Compound, Symmetry, Method, Remark, Result
Cu2SiS2Se, "Imm2, No. 44", PBEsol, doubtful: the gap is so narrow that the bands may be inverted, mean electron mass 0.30 electron masses
Pb2Ti3O8, C2/m, SCAN0, -, calculated smallest direct gap 4.113 eV